Computed values

crystal; space group; system; theory; ionization potential (IP) [eV]
Mg2ZnS2Se; Cmc21; (110) surface, 18.0 Å film; DFT (LDA); 6.5
(001) PtSbAs surface; P213, #198; 6.2 Å thick layer; rMS-RPBEl; 4.8